surface reaction cyclo[CH₂CH₂CH₂CH₂CH]* → cyclo[CH₂CH₂CH₂CHCH]* + H* over the Si-terminated (111) plane of NiSi₂ / RPBE//rev-vdW-DF2 (remark: not checked against measurements) / reaction energy with each species adsorbed separately: 0.49 eV
reaction Mo(CH3C(CH2)(CH3)N)* → Mo* + CH3C(CH2)(CH3)N* on Mo/Si-terminated tetragonal MoSi2(110) / r²SCAN+rVV10//rev-vdW-DF2 (remark: this method puts whole depositions too far uphill) / reaction energy with each species adsorbed separately: 0.18 eV
Ru(0001)-(2×2)-O (0.25 ML, hcp sites), reaction Ru(dmbd)(CO)3 → Ru(dmbd)(CO)2* + CO* (Ru(dmbd)(CO)3 = tricarbonyl(2,3-dimethylbutadiene)ruthenium), 1.01 nm² surface unit cell / rev-vdW-DF2//r²SCAN+rVV10 (remark: not checked against measurements) / ΔE, separated reactants → adsorbed products: -3.22 eV
MoO(NH₃)Cl₄* dissociation to MoO(NH₂)Cl₄* and H* on the Mo/N termination of β-Mo₂N(001) / optB88-vdW//rev-vdW-DF2 (remark: this method puts whole depositions too far uphill) / reaction energy with each species adsorbed separately: 0.17 eV
W native oxide, modeled as a-WO₃ with 4.1 OH/nm², reaction Ru(EtCp)(NC4H4) → RuC11H13N(H)* (in which the surface's O-H bond parts, with what it took from the surface in brackets; Ru(EtCp)(NC4H4) = (ethylcyclopentadienyl)(pyrrolyl)ruthenium), 1.46 nm² surface unit cell / HSE06-D3(BJ)//r²SCAN+rVV10 (remark: not checked against measurements; one patch of a glass that a learned potential made) / ΔE, separated reactants → adsorbed products: -1.77 eV
reaction Al(acac)* → Al* + acac* on Al/Sc-terminated Al3Sc(111), acac: acetylacetonate / r²SCAN+rVV10//rev-vdW-DF2 (remark: this method puts whole depositions too far uphill) / reaction energy with each species adsorbed separately: -0.09 eV
dissociation step *CC(CF₃)O → *CF₃CO + *C on the (111) facet of Rh / r²SCAN+rVV10//rev-vdW-DF2 (remark: not checked against measurements; the slab's lower magnetic state isn't used) / reaction energy with each species adsorbed separately: -0.23 eV
the reaction CH3C(O)CHCHCHCH* → CH2C(O)CHCHCHCH* + H* on Ir(211) / r²SCAN+rVV10//rev-vdW-DF2 (remark: not checked against measurements) / reaction energy with each species adsorbed separately: -0.83 eV